First-principles data

Task: estimate the DD-r2SCAN result for arsenic at an interstitial site (As_i) in diamond cubic silicon (N↑ − N↓ equivalent to 0 μB at q = +3 and 1 μB at q = +2) (remark: the same atoms are lower as another defect; it has rearranged away from the named sites; one charge is never the lowest (negative U)).
Answer: (2+/3+) defect level above the top of the valence band 0.39 eV and (2+/3+) defect level below the bottom of the conduction band 0.76 eV